First-principles data

Compound & Symmetry & System & Theory & Remark & Result \\
\hline
isolated neutral Y–Te atom pair & - & lowest state found, impact parameter b = 0, vs. E$_{cm}$ & scalar-relativistic CCSD(T) & not checked against measurements & closest-approach distance at 1 eV 2.064 Å; closest-approach distance at 3 eV 1.989 Å; closest-approach distance at 10 eV 1.819 Å; closest-approach distance at 100 eV 1.245 Å; closest-approach distance at 300 eV 0.959 Å; closest-approach distance at 1000 eV 0.703 Å \\
amorphous oxide with a metal composition of In:Ga:Zn = 5:1:3 & - & H atom (neighbours Zn at 1.74 Å (which has 5 O); nearest O at 2.42 and 2.48 Å) with the most spin in its sphere at interstitial H (charge 0; as H on metal; nearest metals Zn at 1.7 Å, In at 2.7 Å, In at 2.9 Å, Zn at 2.9 Å and In at 3.5 Å) & HSE06 on r2SCAN geometries & a learned potential made the glass; the structure isn't a minimum in HSE06; this form is never the stable one in HSE06 & N$_s$↑ − N$_s$↓ in the atom's PAW sphere 0.286 electrons \\
reaction RhH(PF3)4(g) + SiCl4(g) + 3/2 H2(g) → RhSi(s) + 4 PF3(g) + 4 HCl(g) & - & - & RPBE//rev-vdW-DF2 & this method missed its lab check, putting depositions too far uphill & ΔE$_{el}$ for the reaction 2.71 eV; reaction free energy at 200 °C with each gas at 1 bar -0.89 eV; reaction free energy at 300 °C with each gas at 1 bar -1.59 eV; reaction free energy at 400 °C with each gas at 1 bar -2.27 eV \\
Cu$_2$O(100) surface bearing 5.6 bridging OH groups per nm², representing the native oxide of copper & - & reaction O-H* + Hf(NO3)4 → O-Hf(NO3)3* + HNO3, 1.43 nm² supercell, gas pressure 10 Pa & transition-state theory on r2SCAN+rVV10 & this method missed its lab check on sticking probabilities & E$_a$(from adsorbed state, 250 °C) in the Arrhenius rate law 0.46 eV; log10 of the pre-exponential factor for the reaction from the adsorbed state in s⁻¹ at 250 °C 13.2; log10 of the rate constant from the adsorbed state in s⁻¹ at 250 °C 8.7; log10 of the reverse rate constant in s⁻¹ at 250 °C 12.5; log10 of the fraction of impinging molecules that react at 250 °C 0.0 \\
gaseous GaHI2 & - & name: hydridodiiodogallium & r2SCAN-D4//ωB97X-D3(BJ) & not checked against measurements; probably a little low, as the bonds to iodine come out too short & vertical first electron affinity 0.62 eV; vertical detachment energy (VDE) of the anion 2.58 eV \\
zirconium trialuminide & I4/mmm & Zr vacancy, Al3Zr-type structure & r2SCAN + transition-state theory with r2SCAN vibrations & this method missed its lab check on diffusion in compounds & log10 D$_{defect}$ (cm²/s) at 300 °C, in-plane (⊥ c) -31.9 \\
interstitial H in amorphous In-Ga-Zn oxide (In:Ga:Zn = 1:2:1) & - & - & HISS & a learned potential made the glass; not checked against measurements; leaves out levels buried in the valence band; some of its traps are shallow in r2SCAN, and may ionise in a larger cell & standard deviation over sites of the filled Kohn-Sham defect level (charge -1, as a hydroxyl beside two trapped electrons) 0.62 eV \\
Mo(110), with half a layer of O in threefold hollows (2×1) & - & C atom (in C5O5W; bonded to O and W; one of 5 alike) of reacted W(CO)6 (split into C5O5W (on Mo and O) and CO (on Mo)), coverage 0.89 per nm² & RPBE ΔSCF on r2SCAN+rVV10 geometries & its lab check passed, but had no case like this; other products may be lower & C 1s binding energy (referenced to the Fermi level, calibrated to one measured line) 285.93 eV \\
Si dangling bond (backed by two Si and one O) with added F near the interface of HfO2/nitrided SiO2 on Si(001) & - & at a depth of 0.4 Å in Si, measured from interface 4 between its lower (001) face and SiO$_2$ & HSE06 hybrid DFT & one site in one model; shallow levels aren't counted; a lower structure may be missing & Fermi-level-independent charge state within the band gap of Si 0.00 e \\
the aqueous cleavage of the Si-N bond of Si(NH2)3-NHSiH3 (a cluster model of silicon nitride) by water (helped by NH4⁺) & - & 3 further explicit waters, etchant at 1 mol/L, associative path & B3LYP-D4/C-PCM & this method missed its lab check; probably overstates the barrier, as another protonated group would leave first; ωB97M-V's Si-N barriers are far below those from measured etch rates & free energy rise between the two structures that determine the ωB97M-V barrier (25 °C) 41.5 kJ mol⁻¹ \\
the gas-phase reaction AlBr3(PH3) → AlBr3 + PH3 & - & - & a collision-limit estimate on PBE0-D3(BJ) & not checked against measurements & common logarithm of an upper bound on the high-pressure-limit rate constant in s⁻¹ at 200 °C 8.0; common logarithm of an upper bound on the high-pressure-limit rate constant in s⁻¹ at 300 °C 9.6; common logarithm of an upper bound on the high-pressure-limit rate constant in s⁻¹ at 400 °C 10.8 \\
a-HfO$_2$ (6.7 OH/nm²) & - & reaction O-H* + HfI4 → O-HfI3* + HI at a full inhibitor layer of bis(dimethylamino)dimethylsilane (bound by SiMe2(NMe2)2 + H* → SiC4H12N* + C2H7N; 1.7 per nm²), less one molecule per cell,, 1.19 nm² supercell, gas pressure 10 Pa & transition-state theory on r2SCAN+rVV10 & not checked against measurements; from a constrained structure, not a true saddle; one patch of a glass that a learned potential made; other bonds change too; the top may be a constrained point on the way into the layer; with estimated vibrations & log10 of the reverse rate constant in s⁻¹ at 250 °C 1.5 \\
Pd adatom on a free-standing 1H-WSe$_2$ monolayer with a nearest-neighbour Se divacancy in the top layer & - & adatom arriving from the upper side, at its relaxed position & r2SCAN+rVV10 & this method missed its lab check & z − z$_{mid}$, with z$_{mid}$ the mid-plane of the sheet 1.84 Å \\
amorphous InGaZnO4 of low density (5.53 g/cm³) & - & O atom (bonded to 2 Ga and 1 Zn; 2.57 Å from the defect) at interstitial H (charge -1; as H on metal; nearest metals Zn at 1.6 Å, Ga at 2.0 Å, Zn at 3.0 Å, Zn at 3.1 Å and In at 3.2 Å) & LAK on r2SCAN geometries & such values missed their lab check; a learned potential made the glass; usually not the lowest form at this charge & ¹⁷O quadrupole coupling C_Q (eQV_zz/h) 5.23 MHz \\
gaseous MoH(CO) & - & name: carbonylhydridomolybdenum & binary-encounter-Bethe (BEB) theory on Hartree-Fock orbitals with an ωB97M-V threshold & not checked against measurements; Hartree-Fock's electronic state may differ from DFT's & peak electron-impact TICS 8.59 Å²; electron energy E$_{max}$ at peak ionization cross section 72 eV \\
RuAl(110) + 8.0 Cl/nm² (adsorbed on the bare surface) & - & reaction Cl(g) → Cl(surface), cell area 1.00 nm² & r2SCAN+rVV10 & this method missed its lab check; r2SCAN+rVV10's magnetism here may be an artefact & ΔE$_r$ averaged over coverage from 0 to this value -3.80 eV \\
Pt(CH$_2$) adsorbed on Si-terminated PtSi(011) (axes b < a < c) & - & - & rev-vdW-DF2 & this method missed its lab check & formation energy (reference species: Pt(s), CH$_4$(g), H$_2$(g)) 1.16 eV \\
bare (0001)-oriented ruthenium surface & - & surface Ru atom (bonded to H and 9 Ru, and to C of the adsorbate; level with the adsorbate-free surface's top heavy atom; one of 3 alike) beside reacted (benzene)(1,3-cyclohexadiene)ruthenium (split into C12H13Ru (on Ru) and H (on Ru)), coverage = 0.99/nm2 & PBEsol ΔSCF on r2SCAN+rVV10 geometries & its lab check passed, but had no case like this; other products may be lower & Ru 3d5/2 binding energy (referenced to the Fermi level, calibrated to one measured line) 279.78 eV; Ru 3d5/2 binding energy shift relative to the substrate peak -0.21 eV \\
amorphous oxide with a metal composition of In:Ga:Zn = 2:1:1 & - & O atom (bonded to 2 In and 2 Zn at 1.95 to 2.11 Å), defect-free quenched configuration #1 & LAK on r2SCAN geometries & such values missed their lab check; a learned potential made the glass & ¹⁷O quadrupole coupling C_Q (eQV_zz/h) 2.04 MHz \\
a-Al$_2$O$_3$ (7.2 OH/nm²) & - & reaction O-H* + GaMe3 → O-GaMe2* + CH4 (GaMe3 = trimethylgallium), 1.11 nm² supercell, gas pressure 10 Pa & transition-state theory on rev-vdW-DF2//r2SCAN+rVV10 & this method missed its lab check on sticking probabilities; one patch of a glass that a learned potential made; the slab has a lower form & log10 of the reverse rate constant in s⁻¹ at 250 °C -3.3; log10 of the fraction of impinging molecules that react at 250 °C 0.0 \\
the reaction SiBr3N(CH3)2* → SiBr2N(CH3)2* + Br* on Si-terminated tetragonal MoSi2(112) & - & - & harmonic transition-state theory on r2SCAN+rVV10//rev-vdW-DF2 & the same calculation in rev-vdW-DF2 missed its lab check on barriers & log10(k$_1$/s⁻¹), forward step, T = 200 °C 5.6; log10(k$_1$/s⁻¹), forward step, T = 300 °C 6.9; log10(k$_1$/s⁻¹), forward step, T = 400 °C 7.8; log10 of the site-normalized backward rate constant in s⁻¹ at unit coverages, 300 °C -7.5; base-10 logarithm of the reactive sticking coefficient at 300 °C -3.1 \\
free-standing (101) slab of polar orthorhombic (Pca21) ZrO$_2$ with 8 cation layers & - & polar axis along c, under -1.5% biaxial strain, 1 OH⁻ adsorbed on the positive surface and 1 H⁺ on the negative surface per 36 Å² cell & HSE06 on r2SCAN+rVV10 geometries & this method missed its lab check; sensitive to the arrangement of H; the k-mesh can miss a band edge & ionisation energy I from bulk E$_v$ at the surface with positive bound charge 6.95 eV; ionization energy from the bulk VBM at the negative polar surface 6.92 eV \\
Co (0001), bare & - & reaction Mo(MeCp)(CO)2(NO) → Mo(MeCp)(CO)2* + NO* (Mo(MeCp)(CO)2(NO) = dicarbonyl(methylcyclopentadienyl)(nitrosyl)molybdenum), supercell area of 0.84 nm² & r2SCAN+rVV10 & not checked against measurements; other bonds change too & ΔE$_{rxn}$ (separated reactants → adsorbed products) -3.21 eV \\
t-ZrO$_2$:Co (P42/nmc) with 3.12% Co on the cation sublattice and 1.56% charge-compensating V_O on the O sublattice & - & stress-free, Zr$_{31}$CoO$_{63}$ SQS supercell, one configuration & DFT (PBEsol) & not checked against measurements & mean optical dielectric constant 5.59 \\